Calculated properties

La-doped polar orthorhombic ZrO2 (Pca2₁) with La on 6.25% of cation sites and charge-compensating vacancies on 1.56% of O sites, epitaxially strained to the (111) plane of the polar phase at +1% biaxial strain, in its own lowest-energy orientation, single Zr30La2O63 SQS | DFT-PBEsol (remark: not checked against measurements) | smallest of the three pseudocubic lattice parameters: 5.097 Å | intermediate axis length of the pseudocubic unit cell: 5.135 Å | longest edge of the pseudocubic cell: 5.303 Å
3C-SiC (space group F-43m), Sc on Si's site, in its lowest form at each charge | DFT-HSE06 (remark: not checked against measurements) | change in defect formation energy at -1.5% volumetric strain under hydrostatic deformation, charge state 0: 207 meV | change in defect formation energy at +1.5% volumetric strain under hydrostatic deformation, charge state 0: -203 meV | change in defect formation energy at -2% biaxial strain in the (001) plane, most favorable orientation, charge state 0: 326 meV | change in defect formation energy at +2% biaxial strain in the (001) plane, most favorable orientation, charge state 0: -396 meV | ΔE_form (-1% strain, uniaxial stress ∥ [110], q = 0, most stable orientation): 86 meV | ΔE_form (+1% strain, uniaxial stress ∥ [110], q = 0, most stable orientation): -102 meV
β-Si3N4(0001) with NH2 and NH coverages of 6.0 and 6.0 nm⁻², band of the N-C stretch of CH3 bonded to N (mixed with the C-C stretch of CH3 bonded to C; the 3rd highest in wavenumber of 3 such; 2 modes per cell) at the reacting site after the step N-H* + Hf(NEtMe)4 → N-Hf(NEtMe)3* + HNEtMe, 1.5 nm² per periodic cell | r²SCAN+rVV10 (remark: such values missed their lab check in r2SCAN+rVV10; the product may have lower forms) | ω_harm (lowest mode of the band): 995 cm^-1 | harmonic vibrational frequency of the band's highest mode: 1006 cm^-1
clean Si0.75Ge0.25(001)-(2×1) surface, pseudomorphically strained to Si (−1.0% strain), reaction Te (adatom) + Si (top layer) → Te (top layer) + Si (adatom) (an adatom's exchange into the top layer), in-plane supercell area 2.36 nm² | r²SCAN+rVV10 (remark: a bare dimer is flat rather than buckled in some state; one random arrangement of the alloy) | zero-point-energy correction to Ea (intermediate as reference): -0.04 eV | ZPE correction to the reaction energy: -0.03 eV
solid Lu(C5H4SiMe3)3 (C5H4SiMe3 has SMILES C[Si](C)(C)c1cc[cH-]c1), orthorhombic molecular crystal in Pbca with 8 formula units in the unit cell | rev-vdW-DF2 (remark: this method missed its lab check on differences between like compounds; this functional's sublimation energies depend on the pseudopotentials) | static-lattice sublimation energy: 153.0 kJ mol⁻¹ | ΔH_sub(298 K) estimated as ΔE_static − 2RT: 148.0 kJ mol⁻¹ | energy required to separate the crystal into isolated molecules frozen at their crystal geometry: 164.9 kJ mol⁻¹ | energy of the gas-phase optimised molecule relative to the isolated molecule in its crystal conformation: -11.9 kJ mol⁻¹
hexagonal La2O3, cobalt incorporated on the lanthanum sublattice (CoLa), charge +3, spin 5/2, about Cs symmetry, nucleus: La with 7 O at 2.35 to 2.69 Å, 3.97 Å from the atom with the most spin, mean of 2 alike | DFT-HSE06 (remark: a lower, rearranged state exists) | Voronoi atomic spin population ρ: 0.004 electrons | p-orbital spin population in the atom's PAW sphere: 0.002 electrons | Nd↑ − Nd↓ in the atom's PAW sphere: 0.001 electrons | atomic f spin population ρf (PAW sphere): 0.001 electrons
Ta4N5 (space group I4/m, No. 87), V_N–F complex, lowest-energy V_N site, F coordination: 4 Ta + 12 N, incl. E_f(V_N), μ_F from F2(g), μ_N from pure N | PBEsol on rescaled r²SCAN geometries (remark: not checked against measurements) | dissolution energy neglecting zero-point vibrations: 0.24 eV | solution energy with zero-point vibrational energy (ZPVE) evaluated at the r2SCAN level: 0.25 eV
amorphous InGaZnO4 with 6.9 OH per nm², band of the symmetric C-H stretch of CH3 bonded to C (3 modes per cell) at the reacting site after the step O-H* + Si(OEt)4 → O-Si(OEt)3* + EtOH, 1.2 nm² cell | rev-vdW-DF2 (remark: one small patch, and a learned potential made the glass; the product may have lower forms) | average interatomic distance in the bonds that stretch: 1.103 Å
decomposition of SiHCl3* to SiCl3* + H* over Co/Si-terminated CoSi(100) in the presence of preadsorbed atomic chlorine (8.5 atoms/nm²), slab cell with a surface area of 1.17 nm² | harmonic transition-state theory on rev-vdW-DF2 (remark: this method missed its lab check on clean surfaces' barriers; the layer rearranges into a higher form than its reference, and a lower one may exist; any barrier to entering the layer is left out; may be too fast, as any rise to the separated fragments isn't counted) | log10 of the reactive sticking coefficient at 300 °C, neglecting site blocking by the layer: -17.7
an extra Ir atom in amorphous Sc2O3, charge +3, Fermi level at mid-gap, mean over cells' lowest sites | PBEsol on r²SCAN geometries (remark: not checked against measurements; a learned potential made the glass) | solution energy with bulk iridium as the reference state: 3.48 eV | E_sol (ref. free Ir atom): -4.89 eV
CuI + H2O → CuH(OH)I (gas phase, oxidative addition) | CCSD(T)//ωB97X-D3(BJ) (remark: the same calculation in ωB97M-V missed its lab check on transition metals' reaction enthalpies; a large T1 diagnostic; a species has a lower, rearranged form; a species is a high-lying triplet, not what would really form) | H(products) − H(reactants) at 298 K: 251.0 kJ mol⁻¹
LiF(100) slab, ligand transfer F* + HI → I* + HF, which hands I to a top Li atom (originally bonded to 5 F), 1.18 nm² slab cell | r²SCAN+rVV10 (remark: not checked against measurements; the ligand ends on another atom) | ΔE (separated reactants → separated products): 0.48 eV
initially bare cubic TaN(100), then modified (N replaced by 3 F: 1.3 per nm²), recoil ejection of F from the surface, F knocked outward at 0° to the surface normal, no atom higher, 1 F-Ta bond to the substrate, 0.77 nm² supercell at 0 K | r²SCAN molecular dynamics (remark: not checked against measurements; the fragment may still share charge with the slab where its flight was stopped) | estimated kinetic energy remaining in the outward motion of F once free of the surface, given a recoil of 6.3 eV: 0.19 eV
interstitial H near the HfO2/Si(001) interface, 0.8 Å into the amorphous HfO2 from interface 2, the lower (001) face of Si against HfO2, bonded to 1 O at charge +1, bonded to 2 Hf at charge -1, Fermi level at the VBM of Si, against H2 molecules | HISS (remark: one site in one model; its rebonding leaves an atom further out short of a bond; not checked against measurements) | defect formation energy in charge state 0: 1.40 eV
MgCl2 layer stacked antiparallel on GaS and sliding from the AbbA BaC to the AbbA CbA configuration, stacking sequence read from the bottom up, capital letters denote anions, lattice-matched by strain | rev-vdW-DF2 (remark: not checked against measurements; this method probably binds layers somewhat too strongly) | interlayer binding energy (in AbbA CbA stacking): 13.60 meV/Å² | ΔE_slide from AbbA CbA stacking: 10.71 meV per unit cell | sliding barrier per area (out of AbbA CbA stacking): 0.948 meV/Å² | sliding barrier out of AbbA BaC stacking: 10.16 meV per unit cell
transition state of the gas-phase ligand exchange Pt(MeCp)(CH3)3 + SiH(CH3)3 → PtH(MeCp)(CH3)2 + Si(CH3)4, along the singlet reaction coordinate | ωB97X-D3(BJ) | imaginary frequency magnitude: 173 cm^-1 | r(Pt–C) for the extra bond linking the two reactants: 2.56 Å | Mayer bond index of the additional Pt–C bond joining the two reactants: 0.13 | r(Pt–Si) for the extra bond linking the two reactants: 2.38 Å | Mayer bond index of the additional Pt–Si bond joining the two reactants: 0.49 | net Hirshfeld charge on the first reactant moiety: -0.08 e